Computed values

LDA run on orthorhombic SnSi4 (Imm2) (remark: doubtful: it includes the strain energy of another functional's geometry) finished: formation energy from the elements = 0.09 eV/atom
PET-OMAD-S (machine-learned potential) run on trigonal CdHg3Zn4Se8 (P3m1) finished: formation energy from the elements = -0.45 eV/atom
LDA run on monoclinic CuAg2Se (C2/m) (remark: doubtful: it includes the strain energy of another functional's geometry) finished: formation energy from the elements = 0.05 eV/atom
PET-OMAD-S (machine-learned potential) run on tetragonal Ir2PbB2 (I4/mmm) finished: formation energy from the elements = -0.02 eV/atom
BEEF-vdW run on tetragonal Rh3Ni3Ag2Al8 (P4/mmm) finished: formation energy from the elements = -0.59 eV/atom
r²SCAN run on tetragonal Sc2VAsO8 (I-4) finished: formation energy from the elements = -2.83 eV/atom
MACE-MPA-0 (machine-learned potential) run on hexagonal PdPtFe6 (P-6m2) finished: formation energy from the elements = 0.01 eV/atom
r²SCAN run on trigonal Y3TiAl2O9 (P-3m1) finished: formation energy from the elements = -3.46 eV/atom